| Crystal | Symmetry | System | Functional | Remark | Result |
|---|---|---|---|---|---|
| rutile GeO2 | P42/mnm | Ga on Ge's site, charge -1, no free-carrier scattering, 1e20 defects/cm³ | PBEsol (partly with r²SCAN force constants) + T-matrix and Boltzmann transport | the same calculation in r2SCAN missed its lab check on dopants that give free carriers; the defect's scattering is probably a little low | mean phonon-defect scattering rate at 1.5 THz (force-constant perturbation only) 0.029 ns⁻¹; mean phonon-defect scattering rate at 2 THz (force-constant perturbation only) 0.097 ns⁻¹; mean phonon-defect scattering rate at 3 THz (force-constant perturbation only) 0.84 ns⁻¹; mean phonon-defect scattering rate at 4 THz (force-constant perturbation only) 8.3 ns⁻¹; mean phonon-defect scattering rate at 6 THz (force-constant perturbation only) 18 ns⁻¹; mean phonon-defect scattering rate at 8 THz (force-constant perturbation only) 28 ns⁻¹ |
| bare Ru(0001) | - | bis(diethylamino)silane adsorbed on a full inhibitor layer of aniline (bound by aniline → C6H6N* + ½ H2; 1.9 per nm²), 1.57 nm² cell, gas at 10 Pa | transition-state theory on rev-vdW-DF2//r²SCAN+rVV10 | not checked against measurements; with estimated vibrations | log₁₀ of the equilibrium fractional surface coverage of the undissociated molecule at 250 °C, reactions excluded 0.0 |
| amorphous In-Ga-Zn oxide (In:Ga:Zn = 3:1:1) | - | O atom (bonded to 2 In and 1 Ga; 3.80 Å from the defect) at interstitial H (charge +1; as a hydroxyl; nearest metals In at 2.4 Å, In at 2.5 Å, In at 2.6 Å, Ga at 3.1 Å and In at 3.1 Å) | r2SCAN | not checked against measurements; a learned potential made the glass; without the cell's charged background, about 0.2 eV higher per unit of positive charge; with the core hole its sign may differ | initial-state chemical shift of the O 1s binding energy from its mean in the defect-free film 0.28 eV; initial-state O 1s core-level shift (CLS) from the same atom's binding energy in the pristine structure 0.23 eV |
| Nb substituting for one Al atom in the top layer of Al/Ir-terminated IrAl(110) | - | - | BEEF-vdW on rescaled rev-vdW-DF2 geometries | the same calculation in rev-vdW-DF2 missed its lab check on pure metals | substitution energy E_sub (Nb on the Al site, elemental solid reference states) 0.96 eV; energy change on moving the impurity to this site from an equivalent site 4.4 Å below the surface -0.68 eV |
| isolated C⁰–Fe⁰ atom pair | - | energetically most favorable electronic state identified | scalar-relativistic r²SCAN | - | energy of the next electron configuration found above the lowest at 0.35 Å separation 0.14 eV; energy of the next electron configuration found above the lowest at 0.4 Å separation 0.03 eV; energy of the next electron configuration found above the lowest at 0.45 Å separation 0.08 eV; energy of the next electron configuration found above the lowest at 0.5 Å separation 0.17 eV; energy of the next electron configuration found above the lowest at 0.6 Å separation 0.66 eV; energy of the next electron configuration found above the lowest at 0.7 Å separation 0.74 eV |
| wurtzite AlN | No. 186 | H_i, spin state with total moment 1 μB for defect charge 0 and 0 μB for defect charge -1 | HISS | one charge is never the lowest (negative U); such values missed their lab check | emission linewidth at 0 K for electron capture by the 0 charge state 0.81 eV; full width at half maximum of the emission band at 0 K for hole capture at charge -1 0.68 eV |
| InGaZnO4 quenched into the amorphous state at 3 K ps⁻¹ | - | In atom (bonded to 6 O; to 5 O without the defect; 3.10 Å from the defect) at an O vacancy holding one H (charge +1; as H on metal; the missing O was bonded to 3 In and 1 Zn; nearest metals Zn at 2.0 Å, In at 2.0 Å, In at 2.7 Å, In at 3.1 Å and Ga at 3.3 Å) | HSE06 on r²SCAN geometries | such values missed their lab check, which had only other elements; a learned potential made the glass | ¹¹⁵In nuclear quadrupole coupling constant (C_Q) 272 MHz |
| hydrogenated amorphous silicon nitride (SiN:H) with 20% H (modelled as Si44N62H26) | - | one NH3 molecule, at one cell's lowest site, centred 1.89 Å from the nearest atom of the undisturbed glass, closest contact H to N 1.78 Å, at rest | r²SCAN+rVV10 | the glass is a bond-switching model; for the intact gas, which may also react with the glass | highest harmonic frequency of the guest (host atoms fixed) 3490 cm-1; 2nd highest harmonic frequency of the guest (host atoms fixed) 3360 cm-1; 3rd highest harmonic vibrational wavenumber of the guest in the rigid glass 2980 cm-1; 4th highest harmonic normal-mode frequency of the gas species with the glass network fixed 1630 cm-1; 5th highest harmonic normal-mode frequency of the gas species with the glass network fixed 1530 cm-1; 6th highest harmonic normal-mode frequency of the gas species with the glass network fixed 1380 cm-1 |
| α-Al2O3 | - | (Ge_Al + V_O) complex, charge -2, spin 1/2, about C1 symmetry, nucleus: O with 4 Al at 1.86 to 1.96 Å, 3.0 Å from the atom with the most spin | DD-PBE0 on HSE06 geometries | - | Fermi contact hyperfine coupling a_iso of ¹⁷O -23.6 MHz; ¹⁷O anisotropic hfi parameter (A∥ − a)/2 -2.34 MHz; ¹⁷O quadrupolar coupling constant CQ 1.99 MHz; net spin within the atom's Voronoi cell 0.024 electrons |
| Ce-doped orthorhombic Pbcn Hf0.5Zr0.5O2 with 6.25% of cation sites doped | - | epitaxially strained to the (001) plane of the polar phase at -2% biaxial strain, in its own lowest-energy orientation, single Hf15Zr15Ce2O64 SQS | r2SCAN | not checked against measurements | energy above the polar Pca2_1 film 13.2 meV per formula unit |
| alpha-quartz SiO2 | No. 154 | (B_Si + S_O) complex, charge -1, atom: Si with 3 O at 1.63 to 1.64 Å and 1 S at 2.04 Å, 2.0 Å from the defect | r2SCAN | - | ground-state partial charge on silicon from Bader analysis 3.09 e; shift in the QTAIM atomic charge of Si from its value in the defect-free crystal -0.14 e |
| diamond cubic Si | No. 227 | (Ga_Si + V_Si) complex, charge -1, spin 1, about C3v symmetry, nucleus: Si with 4 Si at 2.36 to 2.37 Å, 3.98 Å from the atom with the most spin, mean of 3 alike | r²SCAN on HSE06 geometries | - | net spin within the atom's Voronoi cell 0.025 electrons |
| isolated Ag⁰–Cs⁰ atom pair | - | lowest state found, referenced to the free atoms | scalar-relativistic PBE0 | not checked against measurements | V(r = 2.4 Å) -0.067 eV; V(r = 2.6 Å) -0.797 eV |
| acetic acid adsorbed on hydroxylated hexagonal La2O3(0001), with 10.0 OH per nm² | - | coverage 0.83 per nm², reacted: split into C2H3O2 (on La) and H (on O), 1 O-H bond opened | RPBE-D3//r²SCAN+rVV10 | not checked against measurements; one of several forms of this termination; the surface is metastable, as it has a lower form; other products may be lower | ΔE_ads, reactive, from the gas phase (exothermic < 0) -1.63 eV |
| Si2N2O | Cmc21 | F on O's site next to a vacancy of Si, in its lowest form at each charge | r2SCAN | the supercell may bias an open shell's anisotropy; not checked against measurements | formation energy shift per percent of tensile biaxial (001) strain, q = -1, at EF = EV -81 meV/%; dE_f/dε (uniaxial stress ∥ [100], tensile ε > 0, q = -1, EF = E_VBM) -69 meV/% |
| gas-phase dissociative electron attachment e⁻ + Hf(NHMe)4 → Hf(NHMe)3 + NHMe⁻ | - | - | ωB97M-V//ωB97X-D3(BJ) | not checked against measurements | Eth (thermochemical, 0 K) 3.93 eV |